{"formula": "ordered AlP0.2Sb0.8", "sg": "I-4", "xc": "PET-MAD-S 1.6 (machine-learned potential)", "bulk elastic modulus [GPa]": 56}
{"formula": "S6 Sr3 W1", "sg": "C2/m", "xc": "DFT (PBEsol)", "E_form [eV per atom]": -1.32}